MgO (Fm-3m), F on O's site next to Sc on Mg's site, charge 0, spin 1, about Cs symmetry, nucleus: Mg with 5 O at 2.03 to 2.14 Å, 2.93 Å from the atom with the most spin, mean of 2 alike / HSE06 (remark: the ground state is unsure; the isotropic part lacks core polarization) / isotropic ²⁵Mg hyperfine coupling a -33.9 MHz / axial ²⁵Mg hyperfine coupling b (A∥ = a + 2b) -1.50 MHz